Calculated properties

Task: estimate the r2SCAN meta-GGA result for a neutral V_Co center (next to 4 Ni and 8 Pt) in Co3Pt4Ni intermetallic (I4/mmm) (pure-element reservoirs, 32-atom supercell).
Answer: formation enthalpy 1.08 eV

Task: estimate the HSE12+SOC result for the (100) surface of Zn5Se2Te3 (Imm2) (8.3 Å film).
Answer: E_vac − E_CBM 3.13 eV

Q: What does r2SCAN meta-GGA give for a neutral N_i center in PtAu intermetallic (P4/nmm) (36-site supercell, μ_Pt at the Pt-rich limit) (remark: doubtful)?
A: The formation enthalpy is 2.98 eV.

Q: What does r2SCAN meta-GGA give for an Ag_Ta center in hexagonal tantalum diboride (substitution level 1/24) (remark: doubtful)?
A: The substitution energy is 4.21 eV.

Q: What does GGA-PBEsol give for a Pd_Rh center in Mg3TiRh4 intermetallic (P4/mmm) (substitution level 1/16)?
A: The near-Fermi-level density of states (DOS, window half-width ≈ 0.4 eV) is 0.378 states/eV per atom.

Task: estimate the HSE06 hybrid DFT result for the (100) surface of Cu2SnS3 (Cmc21) (11.4 Å film).
Answer: E_vac − E_CBM 4.32 eV

Q: What does r²SCAN+SOC give for the (100) surface of ZrTaSi (P4/nmm) (7.6 Å film) (remark: doubtful: it includes the strain energy of another functional's geometry)?
A: The E_surf is 2.57 J/m^2.

Q: What does GGA-PBEsol give for a neutral Cu_i center in lanthanum scandium oxide LaSc3O6 (R3) (pure-element reservoirs, 40-atom supercell)?
A: The formation enthalpy is 4.35 eV.

Task: estimate the GGA-PBEsol result for ScAu4 intermetallic (I4/m).
Answer: average volume per atom 17.2 Å3/atom

Task: estimate the PET-OMAD-S (machine-learned potential) result for HfPdCuGa intermetallic (F-43m).
Answer: ΔHf -0.52 eV per atom

Q: What does GGA-PBEsol give for a neutral Mo_Pt center in Mo3Co2PtAl2 intermetallic (Pm) (supercell of 32 atoms)?
A: The near-Fermi-level density of states (DOS, window half-width ≈ 0.4 eV) is 0.975 states/eV per atom, the spin polarisation in the vicinity of the Fermi level is -1.69 % and the largest single-site spin moment (m_max) is 0.141 μB.

Task: estimate the HSE06 hybrid DFT result for the (110) face of PtPdZn4 intermetallic (C2/m) (13.4 Å thick film) (remark: doubtful: it includes the strain energy of another functional's geometry).
Answer: E_surf 1.25 J/m^2